Within r²SCAN, an O atom (bonded to 3 In; 3.38 Å from the defect) at an O vacancy holding one H (charge -1; as H on metal; the missing O was bonded to 2 In and 1 Zn; nearest metals In at 1.4 Å, In at 2.4 Å, Zn at 2.6 Å, Ga at 3.1 Å and In at 3.7 Å) in low-density amorphous InGaZnO₄ (4.75 g/cm³) (remark: not checked against measurements; a learned potential made the glass; metals trap two of the electrons, and in HSE06 such forms are almost never as stable as charge +1; without the cell's charged background, about 0.2 eV higher per unit of positive charge; with the core hole its sign may differ) is found to have an initial-state O 1s binding-energy shift (relative to its element's mean in the defect-free film) of -0.06 eV and an initial-state O 1s binding-energy shift (relative to the same atom without the defect) of -0.09 eV.